- ruthenium adatom on graphene: r²SCAN+rVV10 nearest-neighbor C distance at the saddle point of the minimum-barrier hop 2.02 Å, zTS − z_top(clean) for the lowest-barrier hop 2.04 Å, Bader charge at the saddle point of the lowest-barrier hop 0.35 e, abs(ms) of the adatom from Hirshfeld partitioning, saddle point of the lowest-barrier hop 1.88 μ_B
- Ru adatom on bare TaC(100): r²SCAN+rVV10 nearest-neighbor C distance at the saddle point of the minimum-barrier hop 2.00 Å, zTS − z_top(clean) for the lowest-barrier hop 1.62 Å, Bader charge at the saddle point of the lowest-barrier hop -0.24 e, abs(ms) of the adatom from Hirshfeld partitioning, saddle point of the lowest-barrier hop 0.00 μ_B